Simulation summary

tetragonal BaLa2ZnSe5 (No. 140) (on the lattice of BaLa2ZnS5) was studied in r2SCAN, where its calculated smallest direct gap equals 1.141 eV.
orthorhombic lanthanum tungsten nitride (LaWN3) (No. 63) was studied in PBEsol, where its elastic Debye temperature equals 365.0 K.
cubic W2ZnSe4 (No. 227) was studied in PET-MAD-S 1.6 (machine-learned potential), where its shear modulus (Hill average) equals 20.81 GPa, its Young's modulus (Hill average) equals 58.51 GPa, its elastic constant C11 equals 135.2 GPa, its elastic constant C12 equals 87.82 GPa, its elastic constant C44 equals 19.08 GPa and its Poisson's ratio (Hill average) equals 0.406.
trigonal V4As2CN (No. 164) was studied in PBEsol, where its density of states within about 0.2 eV of the Fermi level equals 0.707 states/eV per atom, its shear modulus (Hill average) equals 115.6 GPa, its Young's modulus (Hill average) equals 295.4 GPa, its elastic constant C11 equals 343.5 GPa, its elastic constant C12 equals 140.1 GPa and its elastic constant C13 equals 170.8 GPa.